1. HfW in R-3m: MS2 (remark: doubtful: it includes the strain energy of another functional's geometry) energy relative to the P4/mmm phase 90.73 meV atom⁻¹